crystal & symmetry & method & result \\
\hline
ordered Zr0.5Ti0.5RhBi & Pm, #6 & DFT-r2SCAN & 4d-projected electron count per Zr site in the occupied bands 3.0; centroid of the occupied Zr 4d PDOS (E_VBM = 0) -2.16 eV; 3d-projected electron count per Ti site in the occupied bands 2.8; centroid of the occupied Ti 3d PDOS (E_VBM = 0) -1.58 eV; 4d-projected electron count per Rh site in the occupied bands 8.4; centroid of the occupied Rh 4d PDOS (E_VBM = 0) -2.73 eV \\
Ca12Cu6Al & Im-3, #204 & DFT-r2SCAN & Drude plasma frequency 2.32 eV; vF,rms 2.88 ×10⁵ m/s; bulk resistivity × electron mean free path 28.3 ×10⁻¹⁶ Ω m² \\
TiMnCoGe & F-43m, #216 & DFT-r2SCAN & ΔE_hull 172 meV per atom; cohesive energy of the solid 4.45 eV per atom; calculated density 8.11 g cm⁻³ \\
tantalum diselenide & Pm, #6 & r²SCAN+rVV10 shifted to the HSE06 gap & n(589 nm) nearly ⊥ bc 2.77; refractive index (589 nm, 5° from c) 2.81; refractive index n along [010] at λ = 589 nm 3.17 \\